First-principles data

With LAK on r²SCAN geometries, we obtain for SnO2:I (P42/mnm, 3.12% of the O sublattice, [I] = 1.7×10²¹ cm⁻³) (periodic charge-neutral dopants, lattice of the undoped crystal from r2SCAN, site point group m, no spin-orbit coupling) (remark: not checked against measurements; the host is distorted throughout the cell; another form is close in energy, and other methods may prefer it) a number of delocalised electrons contributed per dopant of 1.
Calculations on an antimony-for-phosphorus substitution (Sb_P) in cubic ordered Ga0.25Al0.75P (P-43m) (chemically ordered alloy, elemental reservoirs (Δμ_i = 0 for all species)) with rev-vdW-DF2 with HSE06 band edges (remark: not checked against measurements) yield a defect formation energy with E_F halfway between the VBM and CBM of 1.44 eV and a favoured charge state with the Fermi energy at the middle of the band gap of 0.00 e.
With harmonic transition-state theory on RPBE//rev-vdW-DF2, we obtain for the reaction H2* → 2 H* on Si-terminated tetragonal WSi2(112) precovered with 9.6 Cl per nm² (surface cell area 1.24 nm²) (remark: the barrier may be far too high, as the path may not begin at the reactant's lowest pose; the saddle has no imaginary mode on a rigid slab; the surface itself rearranges; counts from the reactant's rearranged layer; the search may have missed a lower arrangement of the layer; may include a further rebuilding of the surface; DFT didn't follow the whole path) a log10 of the probability of reaction per impinging gas molecule at 300 °C, provided the layer does not block it of -10.5.
With hybrid DFT (HSE06), we obtain for Sr on Hf's site next to interstitial Cu in monoclinic HfO2 (P21/c) (charge +2, spin 1/2, about C1 symmetry, nucleus: O with 1 O at 2.09 Å and 4 Hf at 2.15 to 2.45 Å, 2.09 Å from the atom with the most spin) a Fermi contact hyperfine coupling a_iso of ¹⁷O of -75.3 MHz, a ¹⁷O dipolar hyperfine coupling T (A∥ = a_iso + 2T) of -65.8 MHz, a ¹⁷O quadrupolar coupling constant C_Q of -5.90 MHz, an asymmetry parameter of the electric-field-gradient (EFG) tensor of 0.04, a local spin population from Voronoi analysis of 0.396 electrons and a l = 0 projected spin population in the atom's PAW sphere of 0.012 electrons.
With DFT (r2SCAN), we obtain for the oxygen-scandium pair (O_C–Sc_Si) in 4H-silicon carbide (P63mc) (4H polytype, charge +1, on the C site with 4 Si at 1.88 to 1.90 Å and the Si site with 4 C at 1.88 to 1.89 Å, atom: Sc with 4 C at 2.09 to 2.93 Å and 1 O at 2.12 Å, part of the defect) a Sc Bader charge q (ground state) of 1.74 e.
With transition-state theory on HSE06-D3(BJ)//r²SCAN+rVV10 with a CCSD(T) cluster correction, we obtain for the etch step (*O)3Si(OCH3) + H2O(g) → (*O)3Si(OH) + CH3OH(g) (H2O replacing OCH3) on α-cristobalite SiO2(101) with 4.9 OCH3 per nm² (1.63 nm² cell) (remark: r2SCAN+rVV10 missed its lab check on barriers) a log10 of the elementary-step rate per free surface site in s⁻¹ from the gas at p = 1 Torr and T = 25 °C of -19.9, a log10 of the elementary-step rate per free surface site in s⁻¹ from the gas at p = 1 Torr and T = 250 °C of -10.6, a log10 of the elementary-step rate per free surface site in s⁻¹ from the gas at p = 1 Torr and T = 600 °C of -5.6, a log₁₀ of the surface reaction rate constant k (s⁻¹) from the adsorbed state at 25 °C of -16.3, a log₁₀ of the surface reaction rate constant k (s⁻¹) from the adsorbed state at 250 °C of -4.6 and a log₁₀ of the surface reaction rate constant k (s⁻¹) from the adsorbed state at 600 °C of 1.5.
With r²SCAN on HSE06 geometries, we obtain for a chromium-for-boron substitution (Cr_B) in cubic boron nitride (F-43m) (charge +1, spin 1, about Td symmetry, nucleus: B with 4 N at 1.56 to 1.57 Å, 3.62 Å from the atom with the most spin, mean of 6 alike) a ¹¹B nuclear quadrupole coupling eQV_zz/h of -0.12 MHz and a local spin population from Voronoi analysis of 0.000 electrons.
With DFT (r2SCAN), we obtain for Ru substituting for Cu at the Σ5 (310)[001] symmetric tilt grain boundary in θ-CuAl2 (solute concentration per unit boundary area: 2.2 nm⁻²) (remark: may include another fault beside the boundary; the solute's site lies off the boundary plane) a nearest-neighbor Ru-Cu distance (shortest) of 2.36 Å, a nearest-neighbor Ru-Al distance (shortest) of 2.41 Å, a ruthenium solute charge by Bader partitioning of -4.17 e and an additional expansion perpendicular to the boundary plane vs. the clean boundary of 0.03 Å.
With RPBE//rev-vdW-DF2, we obtain for the elementary step N2H4* + Cl* ⟶ NH2NH* + HCl* on Cl-precovered Ir(111) at 7.8 Cl per nm² (surface cell area 1.03 nm²) (remark: the barrier may be too high, as the path starts above the reactants' lowest state; the layer rearranges into a higher form than its reference, and a lower one may exist; the search may have missed a lower arrangement of the layer; it binds differently on the clean surface) a TS energy shift, covered minus clean surface, gas-referenced of 0.76 eV.
With r²SCAN+rVV10, we obtain for cation-codoped polar orthorhombic HfO2 containing Sc (6.25% of cation sites) and Mo (3.12% of cation sites) (zero stress, single Hf29Sc2MoO64 SQS, homogeneous polarization switching via Pbcm, O ions crossing the cation planes) an anion switching displacement relative to the cations (mean) of 0.692 Å and an effective charge of an anion over its travel of -2.04 e.
Calculations on the step SiH4* + Cl* → SiH3* + HCl* on Si-terminated NiSi2(111) at a pre-existing Cl coverage of 9.5 per nm² (surface cell area 1.15 nm²) with r²SCAN+rVV10//rev-vdW-DF2 (remark: the same calculation in rev-vdW-DF2 missed its lab check on clean surfaces' barriers; the surface itself rearranges; the barrier may be too high, as the path starts above the reactants' lowest state; the layer rearranges into a higher form than its reference, and a lower one may exist) yield a barrier height from the separately adsorbed reactants of 3.03 eV.
Calculations on 3C-SiC (space group F-43m) with 1.56% of the Si atoms replaced by V (7.6×10²⁰ cm⁻³) (neutral impurities periodically arranged on sites of -42m symmetry, undoped crystal's r2SCAN cell dimensions, no spin-orbit interaction) with LAK on r²SCAN geometries (remark: not checked against measurements; another form is close in energy, and other methods may prefer it; other states lie between the host-like edges) yield a theoretical E_g(doped) − E_g(undoped), taken between host-like band edges of 0.030 eV.